## CsTl2AlF6 (R-3m, no. 166)
r2SCAN + SOC results
valence spin splitting: 0.00 meV
valence spin splitting coefficient α: 0.00 eV Å
conduction spin splitting: 0.00 meV
conduction spin splitting coefficient α: 0.00 eV Å

## TlInCr2O8·2H2O (C2/m, no. 12)
r2SCAN + SOC results
valence spin splitting: 0.00 meV
valence spin splitting coefficient α: 0.00 eV Å
conduction spin splitting: 0.00 meV
conduction spin splitting coefficient α: 0.00 eV Å